DFT results

According to r2SCAN+D4, PH4Cl3 [Cmc21, no. 36] has a magnetic moment of 0.00 μB/atom. At the r2SCAN+U level, lithium manganese oxide (Li4Mn3O8) [R-3m, no. 166] (remark: the magnetic order is undecided) shows a magnetic moment of 0.60 μB/atom. At the r²SCAN level, barium bismuth tantalum oxide (BaBiTaO6) [P-6c2, no. 188] shows a magnetic moment of 0.00 μB/atom. According to PBE+U, rubidium sodium manganese chloride (Rb2NaMnCl6) [P21/c, no. 14] has a magnetic moment of 0.40 μB/atom. At the HSE06+D3 level, lutetium zinc selenide (Lu2ZnSe4) [Fd-3m, no. 227] shows a magnetic moment of 0.00 μB/atom. At the r2SCAN+rVV10 level, sodium hexachloropalladate(IV) (Na2PdCl6) [P21/c, no. 14] shows a magnetic moment of 0.00 μB/atom. At the r²SCAN level, Mg2Mn3Si5N10 [P1, no. 1] (remark: the magnetic order is undecided) shows a magnetic moment of 0.25 μB/atom. According to GGA-PBE, potassium hexafluoroiodate (KIF6) [Fm-3m, no. 225] has a magnetic moment of 0.00 μB/atom. At the GGA-PBE level, 2H-BaNiO3 [P63/mmc] shows a magnetic moment of 0.00 μB/atom. According to r²SCAN, calcium iridium phosphide (CaIr2P2) [P3121, no. 152] has a magnetic moment of 0.00 μB/atom. According to r2SCAN+U, potassium terbium nickel oxide (KTb2NiO5) [Pnma, no. 62] (remark: 4f moments left out; the magnetic order is undecided) has a magnetic moment of 0.11 μB/atom. At the r²SCAN level, beryllium manganese oxide (BeMnO2) [I-42d, no. 122] shows a magnetic moment of 0.00 μB/atom.